Calculated properties

Ni4ZnO5(100) surface [C2/m], 12.8 Å slab by r²SCAN (remark: not the ground state) → largest spin moment on one atom 1.681 μB
NaCu4S4 [P-3m1] by r²SCAN → density of states within about 0.4 eV of the Fermi level 0.269 states/eV per atom